First-principles data

Task: estimate the r2SCAN meta-GGA result for AgMgF5 in P21/m.
Answer: E_form -2.28 eV/atom

Q: What does r2SCAN+rVV10 give for CuLiSb2S4 in P2_1/m, #11?
A: The net magnetic moment μ is 0.00 μ_B/atom.

Task: estimate the r2SCAN meta-GGA result for TaZn2 in Fd-3m.
Answer: net magnetic moment μ 0.00 μ_B/atom

Task: estimate the r2SCAN meta-GGA result for CrBaS3 in P6_3/mmc, #194 (remark: the magnetic order is undecided).
Answer: max. atomic moment 2.22 Bohr magnetons, magnetization 0.00 T, absolute value of the spin polarization at EF 0.0 % and energy advantage of parallel spin alignment over the best alternative arrangement -4 meV per magnetic atom

Q: What does r2SCAN with spin-orbit coupling give for SnNaI3 in Imm2, #44?
A: The r2SCAN spin splitting at the valence band maximum is 18 meV, the r2SCAN spin splitting at the conduction band minimum is 0.000 meV, the Rashba coupling strength αR at the bottom of the conduction band in r2SCAN is 0.03 eV Å and the valence-band-edge valley splitting calculated with r²SCAN is 18 meV.

Task: estimate the HSE06 hybrid DFT result for Zn3ScP3 in R3m, #160.
Answer: calculated smallest direct gap 1.34 eV

Task: estimate the DFT (PBE) result for Ga2LiSbO6 in R3, #146.
Answer: E_form -1.69 eV/atom

Q: What does r2SCAN meta-GGA give for the (111) Sn4P3S surface in Pm-3m, #221?
A: The surface energy γ is 0.39 J/m^2.

Q: What does r2SCAN+rVV10 give for calcite-type barium carbonate?
A: The calculated bandgap is 4.78 eV.

Task: estimate the r2SCAN+rVV10 result for BiIO4 in C2221.
Answer: pressure coefficient of the mean refractive index 14.15 10⁻³ per GPa, maximum acousto-optic figure of merit M2 for longitudinal waves 20.67 10⁻¹⁵ s³/kg and max. Brillouin FOM (n⁷p²/ρv) 764.3 10⁻⁹ m² s/kg

Task: estimate the HSE06 hybrid DFT result for Cu2BeSiSe4 in Pmn21.
Answer: calculated smallest direct gap 1.92 eV

Q: What does r2SCAN meta-GGA give for beryllium silicon nitride in P-4m2, #115?
A: The electron effective mass m* is 0.37 m_e.

Task: estimate the r2SCAN, of the electrons alone, at long wavelengths result for CuLuTe2 in P3m1, #156.
Answer: birefringence δ 0.097 and optical refractive index 3.260

Q: What does r2SCAN meta-GGA give for NiLuSi2P in Cmmm, #65 (ISPIN = 1)?
A: The calculated bandgap is 0.00 eV.

Task: estimate the r2SCAN meta-GGA result for Hf6CoAl2 in P-62m.
Answer: crystal density 11.27 g/cm3, formation energy ΔEcp relative to the most competing phases -8 meV per atom, atomization energy per atom 5.90 eV/atom and DOS at EF 1.02 per eV per atom

Q: What does r2SCAN meta-GGA give for Sc2Au2Ba3O5 in I4/mmm, #139?
A: The volume per atom is 18.8 Å3/atom.